DFT results

1. Mg2CdSc3Ta3 in Fmm2: PBEsol mixing energy relative to MgScTa and CdScTa in the I4mm structure -15.43 meV per atom